gas-phase dissociation SiMe2(OEt)⁺ → SiMe2 + OEt⁺ (rearranged) by ωB97M-V//ωB97X-D3(BJ) (remark: not checked against measurements) -> dissociation energy at 0 K 4.10 eV
In-Ga-Zn-O in the amorphous phase, cation composition In:Ga:Zn = 1:2:1 by r2SCAN (remark: a learned potential made the glass; not checked against measurements) -> mean electron effective mass 0.253 m_e
orthorhombic Li<sub>2</sub>Ga (space group Cmcm), r2SCAN structure, axes c < a < b by r²SCAN+SOC + Boltzmann transport with a constant relaxation time (remark: the same calculation in r2SCAN missed its lab check on Hall coefficients for a constant mean free path; a component's sign depends on the scattering that is assumed) -> ordinary weak-field Hall coefficient at 295 K (negative if electron-like) (field along a) 1.48 ×10⁻¹⁰ m³/C, ordinary weak-field Hall coefficient at 295 K (negative if electron-like) (field along b) 0.310 ×10⁻¹⁰ m³/C, ordinary weak-field Hall coefficient at 295 K (negative if electron-like) (field along c) 0.447 ×10⁻¹⁰ m³/C, ordinary weak-field Hall coefficient at 295 K (negative if electron-like) (averaged over directions) 0.746 ×10⁻¹⁰ m³/C
amorphous mixed oxide of indium, gallium and zinc in the atomic proportions 1:4:1, Ga atom (bonded to 4 O; 2.39 Å from the defect) at interstitial H (charge -1; as a hydroxyl; nearest metals Ga at 2.4 Å, In at 2.4 Å, Ga at 2.6 Å, Ga at 2.7 Å and Ga at 3.3 Å) by r2SCAN (remark: not checked against measurements; a learned potential made the glass; metals trap two of the electrons, and in HSE06 such forms are almost never as stable as charge +1; includes a lasting rearrangement of the glass; without the cell's charged background, about 0.2 eV higher per unit of positive charge; with the core hole its sign may differ) -> initial-state Ga 1s binding-energy shift (relative to its element's mean in the defect-free film) 0.18 eV, initial-state Ga 1s binding-energy shift (relative to the same atom without the defect) 0.46 eV
amorphous mixed oxide of indium, gallium and zinc in the atomic proportions 1:3:2, Zn atom (bonded to 4 O; 2.67 Å from the defect) at interstitial H (charge +1; as a hydroxyl; nearest metals Zn at 2.4 Å, In at 2.4 Å, Zn at 2.5 Å, Zn at 2.7 Å and Zn at 2.7 Å) by LAK on r²SCAN geometries (remark: such values missed their lab check; a learned potential made the glass) -> quadrupole coupling C_Q of ⁶⁷Zn -20.6 MHz
loss of one H atom from adsorbed CHNH to the Al/Ni-terminated NiAl(110) surface, leaving CNH* and H* by RPBE//rev-vdW-DF2 (remark: not checked against measurements) -> reaction energy (each species adsorbed separately) 0.38 eV
adsorbed Cl atom on the bare (100) surface of TiC, coverage 0.82 per nm² by r²SCAN+rVV10 (remark: this method missed its lab check) -> adsorption energy (negative if bound) -2.73 eV, adsorption energy (against half a free Cl2 molecule) -1.42 eV
substrate-free ZrO<sub>2</sub> film with a thickness of 6 cation layers, cut parallel to the (010) plane of the polar Pca21 crystal, polar axis c, with 4 H2O taken up on each face per 27 Å² cell by r²SCAN+rVV10 (remark: not checked against measurements; some molecules are loosely bound and turn easily; sensitive to the arrangement of H) -> mean bond length of O bound to 4 cations (at the face with the higher vacuum level) 2.19 Å, mean Bader charge of O bound to 4 cations (at the face with the higher vacuum level) -1.35 e, mean bond length of OH bound to 1 cation (at the face with the higher vacuum level) 2.02 Å, mean Bader charge of OH bound to 1 cation (at the face with the higher vacuum level) -0.66 e, mean bond length of OH bound to 2 cations (at the face with the higher vacuum level) 2.15 Å, mean Bader charge of OH bound to 2 cations (at the face with the higher vacuum level) -0.68 e
gas-phase dissociative electron attachment e⁻ + ZnMe(OPh) → Zn(OPh) + CH3⁻ by B2GP-PLYP-D3(BJ)//ωB97X-D3(BJ) (remark: not checked against measurements) -> thermochemical threshold energy at 0 K 3.22 eV
SiOCH model surface of methylated a-SiO<sub>2</sub> (2.8 Si-CH<sub>3</sub>/nm², 1.4 OH/nm²), reaction O-H* + RuCpEt(CO)2 → O-RuEt(CO)2* + CpH (RuCpEt(CO)2 = dicarbonyl(cyclopentadienyl)(ethyl)ruthenium) at a full inhibitor layer of acetic acid (bound by AcOH + OH* → C2H3O2* + H2O; 0.7 per nm²), 1.45 nm² cell, gas at 10 Pa by transition-state theory on HSE06-D3(BJ)//r²SCAN+rVV10 (remark: not checked against measurements; one patch of a glass that a learned potential made; the slab may have a lower form; with estimated vibrations) -> Arrhenius activation energy of the reaction from the adsorbed state (250 °C) 1.75 eV, log10 of the rate constant of the reaction from the adsorbed state in s⁻¹ (250 °C) -4.5, log10 of the reverse rate constant in s⁻¹ (250 °C) 10.5, Arrhenius activation energy of desorption of the gaseous product (250 °C) 0.92 eV, log10 of the rate constant of desorption of the gaseous product in s⁻¹ (250 °C) 8.7, log10 of the reaction probability per collision (250 °C) -18.9
reaction Ni(dmap)* → Ni(CH3N(CH3)CH2C(CH3)O)* + H* on Si-terminated NiSi2(111), dmap: 1-dimethylamino-2-propoxide by optB88-vdW//rev-vdW-DF2 (remark: the same calculation in rev-vdW-DF2 missed its lab check; the barrier may be too low, as DFT didn't follow the whole path) -> activation barrier from the adsorbed reactant 1.50 eV
bare Mo(110), MoO2Cl2 adsorbed on a full inhibitor layer of diethyl sulfide (bound by Et2S → C2H5S* + C2H5*; 2.6 per nm²), less one molecule per cell,, 1.54 nm² cell, gas at 10 Pa by transition-state theory on rev-vdW-DF2//r²SCAN+rVV10 (remark: not checked against measurements; the reference layer relaxed to a lower form; with estimated vibrations) -> log10 of the equilibrium fractional coverage by the intact molecule, ignoring reactions (400 °C) 0.0